Simulation summary

## In5Sn2Bi4(001) surface in P2/m, 11.0 Å thick
HSE06 results
remark: doubtful
density of states within about 0.2 eV of the Fermi level: 0.394 states/eV per atom

## Ti3MoPt(001) surface in Cmcm, 6.6 Å thick
PBEsol results
density of states within about 0.2 eV of the Fermi level: 0.962 states/eV per atom

## Zr5C2N3 in I4/mmm, (110) surface, 9.2 Å film
PBEsol results
density of states within about 0.2 eV of the Fermi level: 0.220 states/eV per atom

## Ir in P63/mmc, (0001) surface, 11.1 Å film
r2SCAN+SOC results
density of states within about 0.2 eV of the Fermi level: 1.187 states/eV per atom

## Ir2In3(0001) surface in P-3m1, 5.5 Å thick
HSE06 results
remark: doubtful
density of states within about 0.2 eV of the Fermi level: 0.455 states/eV per atom

## ZrTaCSn in P-3m1
r2SCAN+D3(BJ) results
density of states within about 0.2 eV of the Fermi level: 0.367 states/eV per atom

## Sc3Ir2Ga4(001) surface in C2/m, 13.9 Å thick
PBEsol results
density of states within about 0.2 eV of the Fermi level: 0.577 states/eV per atom

## MnPdP in P4/nmm
PBEsol results
density of states within about 0.2 eV of the Fermi level: 0.433 states/eV per atom
spin polarisation near the Fermi level: -42.98 %
largest spin moment on one atom: 1.766 μB